Calculated properties

PBE+D3 predicts that the (0001) surface of beta-Ge3N4 in P63/m (7.8 Å film) (remark: doubtful: it includes the strain energy of another functional's geometry) has a γ_surf of 2.10 J m-2.